Simulation summary

gaseous InCp3, name: tris(cyclopentadienyl)indium | binary-encounter-Bethe (BEB) theory on G0W0 levels//ωB97X-D3(BJ) (remark: not checked against measurements) | peak position of the electron-impact ionization cross section: 70 eV
cubic C (Fd-3m, cubic), substitutional Er impurity, net charge +1 e | r²SCAN (remark: rough, as its electronic state depends on the k-points; its structure depends on the supercell's size) | off-centre shift of erbium relative to the lattice site: 0.40 Å
bare (111)-oriented rhodium surface, C atom (bonded to H, 2 C and Co; one of 3 alike) of intact adsorbed CoCp2, 1.01 nm⁻² coverage | r2SCAN+rVV10 (remark: partly dissociated, with a bond stretched by over 18%; includes a rearrangement of the slab) | C-H bond distance: 1.08 Å | shortest C–C bond: 1.42 Å | maximum C–C bond length: 1.43 Å | C-Co bond distance: 2.00 Å | vertical position with respect to the top non-H surface atom prior to adsorption: 3.7 Å
vacant O site in low-density amorphous InGaZnO₄ (mass density 5.53 g/cm³), 168-atom cell, configuration 3 | HSE06 + transition-state theory with r2SCAN prefactors (remark: a learned potential made the glass; not checked against measurements; corrected for the glass's own relaxation) | log10 D_eff [cm²/s] (T = 100 °C, EF = CBM, trapping at q = 0): -17.7 | log10 D_eff [cm²/s] (T = 200 °C, EF = CBM, trapping at q = 0): -14.3 | log10 D_eff [cm²/s] (T = 300 °C, EF = CBM, trapping at q = 0): -12.1 | log10 D_eff [cm²/s] (T = 400 °C, EF = CBM, trapping at q = 0): -10.6
decomposition of *(CH₃)₂NNH₂ to *N(CH₃)₂ and *NH₂ on CH₂CHCH₂-modified Ru(0001) (CH₂CHCH₂ coverage 2.9 nm⁻²), periodic surface cell of 1.02 square nanometres | rev-vdW-DF2 (remark: this method missed its lab check on clean surfaces' barriers) | ETS − EIS, with the adsorbed reactant as initial state: 0.42 eV | ΔΔE_TS (covered − clean, each vs. gas phase): 0.79 eV
hydrogen interstitial defect in a-In-Hf-O, In/Hf = 5/1, q = -1, H–In = 1.97 and 2.03 Å, nearest O at 2.55 Å from H | r²SCAN (remark: a learned potential made the glass; this method's wavenumbers just missed their lab check) | ω_max of H (harmonic): 1101 cm^-1 | net atomic charge of H from Bader analysis: -0.49 e
amorphous In-Ga-Zn oxide (In:Ga:Zn = 5:1:6), O atom (bonded to 2 In and 2 Zn; 3.53 Å from the defect) at interstitial H (charge +1; as a hydroxyl; nearest metals Zn at 2.4 Å, Ga at 2.6 Å, Zn at 2.6 Å, Zn at 2.7 Å and In at 2.8 Å) | LAK on r2SCAN geometries (remark: such values missed their lab check; a learned potential made the glass) | electric quadrupole coupling constant C_Q of the O-17 nucleus: -1.83 MHz
amorphous ternary oxide containing indium and gallium in a mole ratio of 1 to 5, O atom (bonded to 3 Ga; 2.49 Å from the defect) at an O vacancy holding one H (charge +1; as H on metal; the missing O was bonded to 1 In and 2 Ga; nearest metals Ga at 1.7 Å, In at 2.2 Å, Ga at 2.8 Å, Ga at 3.0 Å and Ga at 3.3 Å) | r²SCAN (remark: not checked against measurements; a learned potential made the glass; includes a lasting rearrangement of the glass; without the cell's charged background, about 0.2 eV higher per unit of positive charge; with the core hole its sign may differ) | initial-state ΔBE(O 1s) vs. the O mean in the defect-free film: 0.36 eV | initial-state ΔBE(O 1s) vs. the same atom without the defect: 0.12 eV